First-principles data

## monoclinic MgSc3GeN5 (space group Pm, no. 6)
r²SCAN results
formation energy: -1.4 eV per atom

## Ca3TiO5 (space group Cc), no spin
r²SCAN results
formation energy: -3.3 eV per atom

## WN (space group Pnma)
r²SCAN results
formation energy: -0.3 eV per atom
experiment: WN (phase not stated): formation enthalpy = -24 kJ/mol

## monoclinic Cs2K2LiInSn3 (space group Cc, no. 9)
r²SCAN results
formation energy: -0.4 eV per atom

## orthorhombic Hg2PoTe (space group Pbam, no. 55)
r2SCAN+rVV10 results
formation energy: -0.1 eV per atom

## tetragonal Ca3Y2Sb4 (space group I4/mmm, no. 139)
r²SCAN results
formation energy: -1.1 eV per atom

## orthorhombic LiCdBi (space group Pnma, no. 62)
r2SCAN+rVV10 results
formation energy: -0.3 eV per atom

## orthorhombic CsBi (space group P212121, no. 19)
r2SCAN+rVV10 results
formation energy: -0.5 eV per atom

## triclinic ZnCO3·5H2O (space group P-1, no. 2)
r2SCAN+rVV10 results
formation energy: -1.2 eV per atom

## hexagonal TiTe (space group P63/mmc, no. 194)
r2SCAN+rVV10 results
formation energy: -0.8 eV per atom

## Bi3O4 (space group P-1)
r2SCAN+rVV10 results
formation energy: -1.3 eV per atom

## TeS (space group P3121)
r2SCAN+D4 results
formation energy: 0.1 eV per atom

## LaCrMoN4 (space group Pnma)
r²SCAN results
formation energy: -0.9 eV per atom

## delafossite CuAlO2 (space group R-3m)
r2SCAN+rVV10 results
formation energy: -2.3 eV per atom

## ZrW2O7 (space group Pc)
r2SCAN+rVV10 results
formation energy: -2.7 eV per atom

## TaMnSi2 (space group Cmmm)
r²SCAN results
formation energy: -0.5 eV per atom